tetragonal Cd₄SSeTe₂ (P4̄2m, tetragonal), +4.5% [001]/[100] shear strain by hybrid DFT (HSE06) => mean nearest-neighbour distance 2.658 Å, shortest bond length from Se to its first coordination sphere 2.686 Å, maximum first-shell Se–neighbour separation r_max 2.691 Å